We ran DFT-r2SCAN on Ag3CuAl6 (space group P-3m1) and found that its crystallographic density D_x is 5.788 g/cc, its mean nearest-neighbour (NN) spacing is 2.704 angstrom, its lattice parameter a is 2.907 angstrom, its lattice parameter c is 21.52 angstrom and its average of the 12 shortest interatomic distances from the Cu site is 2.734 angstrom.
When RuW2Mo3 (space group P4/mmm, #123) is calculated with DFT-r2SCAN, the crystallographic density D_x is 13.53 g/cc, the mean nearest-neighbour (NN) spacing is 2.705 angstrom, the lattice parameter a is 3.141 angstrom, the lattice parameter c is 9.410 angstrom and the average of the 8 shortest interatomic distances from the Mo site is 2.719 angstrom.